Calculated properties

Within r²SCAN, K4Au4SeS7 (space group Imm2) is found to have a mean electron effective mass of 0.68 m_e.